First-principles data

crystal; space group; case; theory; ionization energy [eV]
tetragonal RbCl₂; I4/mmm; (100) face, 11.2 Å thick layer; TASK; 5.8